First-principles data

- low-density amorphous structure of InGaZnO4 at 5.53 grams per cubic centimetre, O atom (bonded to 1 In, 1 Ga and 1 Zn; 3.93 Å from the defect) at an O vacancy holding one H (charge -1; as H on metal; the missing O was bonded to 1 In, 1 Ga and 2 Zn; nearest metals Zn at 1.9 Å, Ga at 1.9 Å, In at 2.3 Å, Zn at 2.4 Å and Ga at 3.5 Å): r2SCAN (remark: not checked against measurements; a learned potential made the glass; it may ionize in a larger cell; metals trap two of the electrons, and in HSE06 such forms are almost never as stable as charge +1; without the cell's charged background, about 0.2 eV higher per unit of positive charge; with the core hole its sign may differ) initial-state O 1s binding-energy shift (relative to its element's mean in the defect-free film) 0.35 eV, initial-state O 1s binding-energy shift (relative to the same atom without the defect) -0.07 eV
- gas-phase reaction MoCl5 + Si(NH2)4 → Mo(NH2)Cl4 + SiCl(NH2)3, second reactant: a molecular model of an amino group; surface modeled: silicon nitride: ωB97M-V//ωB97X-D3(BJ) (remark: not checked against measurements; a lower saddle may exist) activation enthalpy at 298 K (from separated reactants, doublet path) -7.1 kJ/mol
- the (43-74) twin boundary in WC-type TaN: RPBE (remark: not checked against measurements; a lower structure may exist) work of separation 3.09 J/m²
- a free-standing (110) film of 8 cation layers cut from polar orthorhombic (Pca21) HfO2, polar axis c, in-plane lattice relaxed, with areas as cut, bare: r2SCAN+rVV10 (remark: not checked against measurements) surface energy (mean of both faces) 2.06 J/m², energy relative to the bulk monoclinic (P21/c) phase 629.7 meV per cation, energy of the crystal that it was cut from relative to the bulk monoclinic (P21/c) phase 44.8 meV per cation, magnitude of the difference between its faces' vacuum levels 0.00 eV
- a-In-Ga-O (cation ratio In:Ga = 3:1), O atom (neighbours In at 2.12 Å (which has 5 O), In at 2.13 Å (5 O), In at 2.21 Å (5 O), In at 2.44 Å (6 O); 1.59 Å from the defect) at an O vacancy (charge +2; the missing O was bonded to 3 In; nearest metals In at 2.3 Å, In at 2.4 Å, In at 2.5 Å, In at 2.8 Å and Ga at 3.7 Å): HSE06 ΔSCF on r2SCAN geometries (remark: not checked against measurements; a learned potential made the glass; without the cell's charged background, about 0.2 eV higher per unit of positive charge) core-level O 1s binding-energy shift (relative to its element's mean in the defect-free film) 0.46 eV
- Hf(OMe)4 adsorbed on Co(0001), with a full layer of H in fcc hollows, associative (non-dissociative) adsorption at 1.19 nm⁻²: r2SCAN+rVV10 shortest nonbonded distance from adsorbate Hf to surface H 3.20 Å, largest change in Hf-O bond length on adsorption 0.012 Å
- amorphous In-Ga-Zn-O (In:Ga:Zn = 1:2:1), O atom (neighbours Ga at 1.85 Å (which has 4 O), Ga at 1.85 Å (4 O), Ga at 2.04 Å (6 O); 2.68 Å from the defect) at an O vacancy (charge +2; the missing O was bonded to 2 In and 1 Ga; nearest metals In at 2.4 Å, Ga at 2.6 Å, Ga at 2.8 Å, In at 3.0 Å and Ga at 3.2 Å), spectrum broadened by 1 eV, photon energies calibrated using the experimental ZnO peak: r2SCAN with a full core hole (remark: not checked against measurements; a learned potential made the glass) peak cross-section of the O K-edge absorption (1st of 3 peaks) 1.42 Mb, peak cross-section of the O K-edge absorption (2nd of 3 peaks) 0.59 Mb, peak cross-section of the O K-edge absorption (3rd of 3 peaks) 0.57 Mb
- F adatom on fcc Ir(111), one per surface cell, surface unit cell of area 102 Å²: r2SCAN + Boltzmann transport (remark: this method missed its lab check) diffuseness 1 - p of electron scattering (share of drift momentum lost, 0 if specular) 0.601, added resistivity times thickness per surface of a thick film 3.52 μΩ cm nm, diffuse-scattering cross-section per defect 9.7 Å², rise in resistivity times thickness over the clean surface's, scaled to one defect per nm² 0.57 μΩ cm nm
- silanol-terminated α-quartz SiO2(0001) slab (geminal SiOH: 9.7 nm⁻²), Hf atom (bonded to 4 Cl, and to 2 O of the surface) of intact adsorbed HfCl4, at a coverage of 0.70/nm²: r2SCAN+rVV10 shortest bond length Hf-Cl 2.32 Å, longest bond length Hf-Cl 2.44 Å, shortest bond length Hf-O (to the surface) 2.29 Å, longest bond length Hf-O (to the surface) 2.38 Å, height above the adsorbate-free surface's top heavy atom 1.8 Å
- monoclinic P21/c ZrO2 with 6.25% cation-site La doping and 1.56% of O sites vacant for charge compensation, in-plane cell vectors of the polar phase's (001) plane scaled by -1% biaxial strain, own orientation of lowest energy, one special quasi-random Zr30La2O63 cell: r2SCAN+rVV10 (remark: not checked against measurements) shortest edge of the pseudocubic cell 5.036 Å, middle edge of the pseudocubic cell 5.247 Å, longest edge of the pseudocubic cell 5.329 Å
- Ti_ad on free-standing ML 2H-WS2: HSE06 (remark: the same atoms are lower as another defect; such sites, shapes and spins missed their lab check) net spin moment (charge +2) 2 μB, distance from the Ti atom to its nearest neighbour, S (charge +2) 2.43 Å, height of the Ti atom above the sheet's outer atomic plane (charge +2) 1.55 Å, Bader charge of the Ti atom (charge +2) 1.43 e, net spin moment (charge +1) 3 μB, distance from the Ti atom to its nearest neighbour, S (charge +1) 2.49 Å
- Cu(111) (clean surface), ordered monolayer of the carboxylic acid C13H10O2 (R-COOH → RCOO* + ½ H2, R = biphenyl-4-yl), 2-molecule cell, 4.55 molecules/nm²: optB88-vdW on rev-vdW-DF2 geometries (remark: not checked against measurements) reaction energy per molecule (from the uncoated surface and the gas, negative if favourable) -1.66 eV